Formula & Symmetry & Functional & Volume [Å³ per atom] \\
\hline
cubic LiMn$_{2}$Zn & F$\bar{4}$3m & r2SCAN & 14.2 \\